Calculated properties

Calculations on [Ge(C7H4O3)(OH)3]- (solvent: water) (trigonal bipyramidal, singlet, ligand bound by 1 carboxyl O and 1 phenolic O; ligand, in any protonation state: salicylate) with ωB97M-V/SMD//B3LYP-D4 with no outer waters yield a WBO for the Ge–phenolic O bond of the ligand of 0.60, a Wiberg bond order between germanium and the coordinated carboxyl oxygen of 0.46, a WBI_min(Ge–OH) of 0.64 and a greatest Wiberg bond index from Ge to a hydroxido ligand of 0.72.